DFT results

When vanadium incorporated on the aluminum sublattice in sapphire (aluminium oxide) (charge -1, 3 unpaired electrons, no free-carrier scattering, averaged over directions) is calculated with PBEsol (partly with r2SCAN force constants) + T-matrix and Boltzmann transport (remark: the same calculation in r2SCAN missed its lab check on dopants that give free carriers; the defect's scattering is probably a little low; leaves out scattering by the defect's spin or reorientation), the critical defect concentration for a 10% drop in κ_L at 300 K is 7.7e+19 cm⁻³.
We ran r2SCAN+rVV10 on the reaction CH2CH(CH3)2* → H* + CH2C(CH3)2(g) (β-hydride elimination; the group's β H atom goes to a surface Si atom that is two bonds from its site) at the two atoms of one dimer (Si-CH2CH(CH3)2 and Si-H) on otherwise clean Si(001)-2×1 (2.36 nm² cell) (remark: not checked against measurements; a state with two lone dangling bonds may have a lower, spin-polarized form) and found that its activation energy E_a is 1.25 eV, its reverse activation barrier measured from the adsorbed final state is 0.45 eV and its energetic span δE, max(E_j − E_i) with state j after state i, desorption included is 1.70 eV.
We ran LC-ωPBE-D3(BJ)/SMD//B3LYP-D4 on the aqueous cleavage of the Si-O bond of SiF2-O in the ring SiF2O(SiH2O)2 (a cluster model of strained SiO2) by acid hydrolysis with H3O⁺ (3 further explicit waters, etchant at 1 mol/L, associative path) (remark: this method missed its lab check; probably too high, as the hydronium must stay beside the bond) and found that its maximum Gibbs energy rise from the reactants or any minimum to a later transition state at 25 °C is 75.4 kJ/mol and its log₁₀(k_TST/s⁻¹) per bond (25 °C, [etchant] = 1 M) is -0.4.
We ran HSE06 on r2SCAN geometries on a Ga atom (bonded to 5 O; to 6 O without the defect; 2.35 Å from the defect) at interstitial H (charge -1; as a hydroxyl; nearest metals Zn at 2.2 Å, Zn at 2.3 Å, Ga at 2.4 Å, In at 2.7 Å and In at 3.0 Å) in amorphous InGaZnO₄ (remark: such values missed their lab check; a learned potential made the glass; it may ionize in a larger cell; metals trap two of the electrons, and in HSE06 such forms are almost never as stable as charge +1; includes a lasting rearrangement of the glass; the sign means little, as η is near 1) and found that its ⁷¹Ga QCC (C_Q) is 15.5 MHz.
When MoCl5 adsorbed on a full inhibitor layer of butylphosphonic acid (bound by BuPO3H2 + OH* → PC4H10O3* + H2O; 1.4 per nm²), less one molecule per cell, on W native oxide, modeled as a-WO₃ with 4.1 OH/nm² (1.46 nm² cell, gas at 10 Pa) is calculated with transition-state theory on rev-vdW-DF2//r2SCAN+rVV10 (remark: not checked against measurements; one patch of a glass that a learned potential made; with estimated vibrations), the log10 of the equilibrium fractional coverage of the molecular (non-dissociated) precursor state at 400 °C, ignoring its reactions is -7.9.
When Mg segregated to the coincidence interface between Cu(111) and Ru(0001) (one solute atom per 0.72 nm², matched at 13:12 surface cells, rotated by 16.1°, Ru strained by -2.7% and -2.7%) is calculated with RPBE (remark: the same calculation in r2SCAN missed its lab check; an idealized interface, with no sites tried inside the Ru; the conductor would break within itself first), the Rice-Wang strengthening energy per solute atom (positive = strengthening, negative = embrittling), solute remaining on the Ru surface is -0.12 eV.
When a surface O atom (bonded to Si, and to Si of the adsorbate; 0.9 Å below the adsorbate-free surface's top heavy atom) beside reacted SiH3(NiPr2) (split into C6H16NSi (on O) and H (on Si)) on dried amorphous SiO₂ surface with strained, exposed Si and a free OH density of 1.4 nm⁻² (coverage 0.69 per nm²) is calculated with PBEsol ΔSCF on r2SCAN+rVV10 geometries (remark: its lab check passed, but had no case like this; one small patch, and a learned potential made the glass; the surface is metastable, as it has a lower form; other products may be lower), the O 1s core-electron binding energy (CEBE) from the adsorbate-free substrate's vacuum level on a scale anchored to one measured line is 537.51 eV and the O 1s BE shift from the substrate signal is -0.67 eV.
We ran ωB97M-V/C-PCM//B3LYP-D4 with no outer waters on the aqueous half-reaction [Ni(OH)(H2O)5]²⁺ + H⁺ + e⁻ ⇌ [Ni(H2O)6]²⁺ (remark: the same calculation in ωB97M-V/SMD missed its lab check; a ligand is largely a radical, so the oxidation state is only formal) and found that its standard reduction potential vs. SHE is 2.87 V.
We ran rev-vdW-DF2 on the reaction Ni(acac)* → Ni* + acac* on Al/Ni-terminated NiAl(110) precovered with 6.4 O per nm² (0.94 nm² cell, acac: acetylacetonate) (remark: this method missed its lab check on clean surfaces' barriers; the surface itself rearranges; the saddle has no imaginary mode on a rigid slab; the search may have missed a lower arrangement of the layer) and found that its activation energy from the adsorbed reactant is 0.64 eV.
We ran r2SCAN on one added water molecule (whole or as two hydroxyls) in amorphous In-Zn oxide (In:Zn = 2:1) (at a site beside a void where it rests at charge 0 as two hydroxyls, with O bonded to Zn at 1.94 Å, In at 2.18 Å, Zn at 2.23 Å, and O bonded to Zn at 2.20 Å, In at 2.20 Å, In at 2.21 Å, Fermi level at the conduction band minimum, against water vapour) (remark: a learned potential made the glass; not checked against measurements, and a related check on crystals missed; without dispersion; one site in one model) and found that its formation energy in charge state 0 is -0.81 eV.
When the etch step (*Ge)3GeCl + MeOH(g) → (*Ge)3Ge(OCH3) + HCl(g) (MeOH replacing Cl) on Ge(111), with one Cl on each top Ge atom (1.25 nm² cell) is calculated with HSE06-D3(BJ)//r2SCAN+rVV10 (remark: its k-points omit Γ, so the gap may be too wide), the theoretical E_gap (thin slab, incl. surface states, before reaction) is 1.72 eV, the E_HOMO − E_vac of the slab before reaction is -6.53 eV, the slab LUMO energy vs. vacuum before the reaction step is -4.81 eV, the theoretical energy gap E_g of the thin slab with its surface states at the transition state is 1.69 eV, the theoretical E_g (thin slab with surface states, after the step, any gaseous product desorbed) is 1.73 eV and the highest occupied eigenvalue of the reacted slab, referenced to the vacuum level, with no gas-phase products present is -6.30 eV.
When gaseous HfCl(OMe)⁺ (doublet, cation of: chloro(methoxo)hafnium) is calculated with ωB97X-D3(BJ), the zero point energy (ZPE) is 1.174 eV and the highest harmonic frequency ω_max is 3197 cm-1.
We ran r2SCAN-D4//ωB97X-D3(BJ) on the gas-phase dissociation SiPhCl2 → SiPhCl + Cl (remark: not checked against measurements) and found that its energy required to break the bond at T = 0 K is 3.55 eV.
We ran r2SCAN+rVV10 on a free-standing (001) film of 2 cation layers cut from polar orthorhombic (Pca21) Hf0.5Zr0.5O2 (polar axis c, Hf and Zr in alternate planes, with 2 × (O replaced by 2 F) on each face per 26 Å² cell, faces named by its polarization as cut) (remark: not checked against measurements; the film left that phase as it relaxed, and what it became depends on the search) and found that its average bond length in cation layer 1 from the positive polar surface is 2.089 Å and its average bond length in cation layer 2 from the positive polar surface is 2.089 Å.
We ran r2SCAN-D4/SMD//B3LYP-D4 on the aqueous reaction Si(NHSiH₃)₂(OH)-NHSiH₃ + H₂F₃⁻ (Si–N scission, SiN_x cluster model) (3 further explicit waters, etchant at 1 mol/L, an alternative to the lowest path found, associative path) (remark: this method missed its lab check; ωB97M-V's Si-N barriers are far below those from measured etch rates) and found that its maximum Gibbs energy rise from the reactants or any minimum to a later transition state at 25 °C is 38.1 kJ/mol.
We ran harmonic transition-state theory on optB88-vdW//rev-vdW-DF2 on the reaction C2H2* → 2 CH* on Si-terminated tetragonal MoSi2(112) precovered with 7.3 Si per nm² (1.24 nm² cell) (remark: the same calculation in rev-vdW-DF2 missed its lab check on clean surfaces' barriers; the surface itself rearranges; the layer rearranges into a lower form than its reference; the barrier may be too high, as the path starts above the reactants' lowest state; counts from the reactant's rearranged layer; the top may be too high, as its layer is in a higher form than the reactant's; the search may have missed a lower arrangement of the layer) and found that its base-10 logarithm of the forward reaction rate constant in s⁻¹ at 200 °C is -7.2, its base-10 logarithm of the forward reaction rate constant in s⁻¹ at 300 °C is -3.7 and its base-10 logarithm of the forward reaction rate constant in s⁻¹ at 400 °C is -1.2.